Calculated properties

According to dielectric-dependent r2SCAN hybrid on r2SCAN geometries, Se_N at an a-type edge threading dislocation in aluminum nitride (AlN) (P6_3mc, #186) (Burgers vector 1/3⟨11-20⟩, line along [0001], glide plane (1-100), core structure: 4 ring, one defect per 10.0 Å of line) (remark: the same calculation in r2SCAN missed its lab check in Si; the clean core has a lower form, which was corrected for; the core shifts or is rebuilt, so it depends on the defects' spacing) has a defect–dislocation binding energy for q = +1, positive for attraction of 3.45 eV.
According to HSE06 on r2SCAN geometries, K interstitial at the 90° Shockley partial dislocation in silicon (Si) (Fd-3m, #227) (Burgers vector 1/6⟨112⟩, line along ⟨110⟩, glide plane (111), core structure: glide set, with the single-period reconstruction, one defect per 15.4 Å of line) (remark: the same calculation in r2SCAN missed its lab check; the clean core has a lower form, which was corrected for) has a defect–dislocation binding energy for q = +1, positive for attraction of 2.83 eV.
According to HSE06 on r2SCAN geometries, interstitial sodium at an a-type threading edge dislocation (TED) in silicon carbide (SiC) (P6_3mc, #186) (4H polytype, b = 1/3⟨11-20⟩, line direction [0001], slip plane (1-100), lowest-energy core found, defect spacing 10.1 Å along the line) (remark: the same calculation in r2SCAN missed its lab check in Si; the clean core has a lower form, which was corrected for; may not be converged with the cell's size; a better reconstructed core would probably bind less) has a binding energy to the dislocation (positive = attractive) for a mid-gap Fermi level, charge state -1 at the core and +1 in the bulk of 5.74 eV and a defect–dislocation binding energy for q = +1, positive for attraction of 5.32 eV.
At the HSE06 on r2SCAN geometries level, B_Al at the Al core of the 90° Shockley partial dislocation in aluminum arsenide (AlAs) (F-43m, #216) (Burgers vector 1/6⟨112⟩, line along ⟨110⟩, glide plane (111), core structure: glide set, with the double-period reconstruction, one defect per 16.1 Å of line) (remark: the same calculation in r2SCAN missed its lab check in Si) shows a defect–dislocation binding energy at EF = EV + 0.94 eV, positive for attraction of 0.71 eV and a defect–dislocation binding energy at EF = EV + 1.68 eV, positive for attraction of 0.59 eV.
At the r2SCAN level, As on P's site at the In core of the 30° Shockley partial in InP (F-43m) (Burgers vector 1/6⟨112⟩, line along ⟨110⟩, glide plane (111), core structure: glide set, with its core atoms paired along the line, one defect per 16.7 Å of line) (remark: this method missed its lab check in Si) shows a defect–dislocation binding energy at EF = EV + 0.56 eV, positive for attraction of 0.13 eV and a defect–dislocation binding energy at EF = EV + 1.01 eV, positive for attraction of 0.10 eV.
According to r2SCAN, Ge_As at the As core of the 30° Shockley partial dislocation in boron arsenide (BAs) (F-43m, #216) (Burgers vector 1/6⟨112⟩, line along ⟨110⟩, glide plane (111), core structure: glide set, with its core atoms paired along the line, one defect per 13.5 Å of line) (remark: this method missed its lab check in Si; includes the potential of a charged line, which depends on the cell) has a defect–dislocation binding energy at EF = EV + 0.11 eV, positive for attraction of 0.75 eV and a defect–dislocation binding energy at EF = EV + 0.7 eV, positive for attraction of 0.75 eV.
According to HSE06 on r2SCAN geometries, interstitial H at the perfect 60° dislocation in C (Fd-3m) (Burgers vector 1/2⟨110⟩, line along ⟨110⟩, glide plane (111), core structure: glide set, with a 5/7 ring and its core atoms paired along the line, one defect per 10.1 Å of line) (remark: the same calculation in r2SCAN missed its lab check in Si) has a defect–dislocation binding energy at EF = EV + 0.05 eV, positive for attraction of 3.18 eV and a defect–dislocation binding energy at EF = EV + 4.3 eV, positive for attraction of 5.09 eV.
According to HSE06 on r2SCAN geometries, Cu on Ga's site at the As core of the perfect 60° dislocation in GaAs (F-43m) (Burgers vector 1/2⟨110⟩, line along ⟨110⟩, glide plane (111), core structure: glide set, with a 5/7 ring and a single period, one defect per 16.0 Å of line) (remark: the same calculation in r2SCAN missed its lab check in Si) has a binding energy to the dislocation (positive = attractive) for a mid-gap Fermi level, charge state 0 at the core and -2 in the bulk of 0.82 eV, a defect–dislocation binding energy for q = 0, positive for attraction of 1.58 eV and a defect–dislocation binding energy for q = -2, positive for attraction of 0.42 eV.
According to r2SCAN, Si substituting for Ga at the Sb core of a 90° Shockley partial in gallium antimonide (GaSb) (F-43m, #216) (Burgers vector 1/6⟨112⟩, line along ⟨110⟩, glide plane (111), core structure: glide set, with the double-period reconstruction, one defect per 17.3 Å of line) (remark: this method missed its lab check in Si; the core shifts or is rebuilt, so it depends on the defects' spacing; includes the potential of a charged line, which depends on the cell) has a binding energy to the dislocation (positive = attractive) for a mid-gap Fermi level, charge state -1 at the core and +1 in the bulk of 0.43 eV and a defect–dislocation binding energy for q = +1, positive for attraction of 0.04 eV.
At the r2SCAN on PBEsol geometries level, Y_Ir at the 1/2⟨110⟩ edge dislocation in iridium (Ir) (Fm-3m, #225) (b = 1/2⟨110⟩, line direction ⟨112⟩, slip plane (111), defect spacing of 9.4 Å along the line) (remark: this method missed its lab check in other metals) shows a defect–dislocation binding energy, positive for attraction of 4.07 eV.
According to r2SCAN on PBEsol geometries, Ga on Ta's site at the ⟨100⟩ edge dislocation in Ta (Im-3m) (Burgers vector ⟨100⟩, line along ⟨011⟩, glide plane (011), one defect per 9.3 Å of line) (remark: this method missed its lab check) has a defect–dislocation binding energy, positive for attraction of 1.58 eV.
According to HSE06 on r2SCAN geometries, He interstitial at the 30° Shockley partial dislocation in germanium (Ge) (Fd-3m, #227) (Burgers vector 1/6⟨112⟩, line along ⟨110⟩, glide plane (111), core structure: glide set, with its core atoms paired along the line, one defect per 16.1 Å of line) (remark: the same calculation in r2SCAN missed its lab check in Si; an electronic state is unsure) has a defect–dislocation binding energy for q = 0, positive for attraction of 0.55 eV.
According to r2SCAN, Li_i at the Ga core of the Lomer edge dislocation in gallium phosphide (GaP) (F-43m, #216) (Burgers vector 1/2⟨110⟩, line along ⟨110⟩, glide plane (001), core structure: 5/7 ring, one defect per 15.4 Å of line) (remark: this method missed its lab check in Si; includes the potential of a charged line, which depends on the cell; the crystal between the cell's cores is strongly sheared) has a defect–dislocation binding energy for q = +1, positive for attraction of 0.85 eV.
At the r2SCAN level, Co on Ga's site at the threading screw (c-type) dislocation in GaN (P63mc) (Burgers vector [0001], line along [0001], lowest core structure found, one defect per 10.4 Å of line) (remark: this method missed its lab check in Si) shows a defect–dislocation binding energy at EF = EV + 1.02 eV, positive for attraction of 2.43 eV and a defect–dislocation binding energy at EF = EV + 2.25 eV, positive for attraction of 1.10 eV.
According to r2SCAN, Na on Cd's site at the Te core of the Frank partial of interstitial type in CdTe (F-43m) (Burgers vector 1/3⟨111⟩, line along ⟨110⟩, fault plane (111), lowest core structure found, one defect per 18.5 Å of line) (remark: this method missed its lab check in Si; includes the potential of a charged line, which depends on the cell) has a defect–dislocation binding energy at EF = EV + 0.27 eV, positive for attraction of 0.83 eV and a defect–dislocation binding energy at EF = EV + 1.13 eV, positive for attraction of 0.55 eV.
According to RPBE on PBEsol geometries, Ni on Mo's site at the ⟨100⟩ edge dislocation in Mo (Im-3m) (Burgers vector ⟨100⟩, line along ⟨011⟩, glide plane (011), one defect per 8.9 Å of line) (remark: the same calculation in r2SCAN missed its lab check in other metals) has a defect–dislocation binding energy, positive for attraction of 1.86 eV.
At the r2SCAN on PBEsol geometries level, Ga_Nb at the 1/2⟨111⟩ edge dislocation in niobium (Nb) (Im-3m, #229) (b = 1/2⟨111⟩, line direction ⟨112⟩, slip plane (110), defect spacing of 8.0 Å along the line) (remark: this method missed its lab check in other metals) shows a defect–dislocation binding energy, positive for attraction of 0.43 eV.